compound; space group; theory; result
tetragonal La₂AsP₂; P4/nmm; rev-vdW-DF2; net magnetic moment 0.00 μB per atom
rhombohedral Ta₃As₂Te₂; R3m; r2SCAN; volume 21.9 Å³ per atom